{"formula": "Hf₂TiSiO₈", "sg": "#119", "xc": "PBEsol", "lowest optical phonon at the zone centre (negative if imaginary) [cm⁻¹]": 113.6, "mean lattice thermal conductivity at 300 K [W/(m K)]": 5.321, "lattice thermal conductivity across the c axis at 300 K [W/(m K)]": 5.182, "lattice thermal conductivity along the c axis at 300 K [W/(m K)]": 5.600, "mean lattice thermal conductivity at 300 K with a single isotope of each element [W/(m K)]": 5.334}
{"formula": "AsNO", "sg": "#145", "xc": "PBEsol", "lowest optical phonon at the zone centre (negative if imaginary) [cm⁻¹]": 130.0, "mean lattice thermal conductivity at 300 K [W/(m K)]": 8.391, "lattice thermal conductivity across the c axis at 300 K [W/(m K)]": 6.204, "lattice thermal conductivity along the c axis at 300 K [W/(m K)]": 12.77, "mean lattice thermal conductivity at 300 K with a single isotope of each element [W/(m K)]": 8.394}